{"formula": "PtCu3", "sg": "Pm-3m", "case": "+2% biaxial strain in the (110) plane, other dimensions held", "xc": "HSE06", "density of states within about 0.2 eV of the Fermi energy [states/eV per atom]": 0.246, "ΔE vs. the undeformed cell [meV per atom]": 11.22, "mean in-plane stress σ∥ (positive = tensile) [GPa]": 6.619}
{"formula": "PtTe", "sg": "R-3m", "case": "+0.75% shear, axes [11-20] and [1-100]", "xc": "r²SCAN+D3(BJ)", "density of states within about 0.2 eV of the Fermi energy [states/eV per atom]": 0.439, "average band velocity magnitude at EF [10⁵ m/s]": 8.420, "ΔE vs. the undeformed cell [meV per atom]": 0.165, "shear stress component [GPa]": 0.300}